| Formula | System | Method | Remark | Vacancy-mediated migration barrier of substitutional Mo on Rh sites along [-101], as an Mo–vacancy pair [eV] | Vacancy-mediated migration barrier of substitutional Mo on Rh sites along [1-21], as an Mo–vacancy pair [eV] |
|---|---|---|---|---|---|
| migration of molybdenum in the plane of the coincidence interface between Rh(111) and the Ti-terminated (111) face of TiN | domain-matched at 16:13 surface unit cells, 13.9° twist, TiN carrying strains of -0.4% and -0.4% | r²SCAN | this method missed its lab check; an idealized interface; metastable, as the host can rebuild around the defect | 2.30 | 2.30 |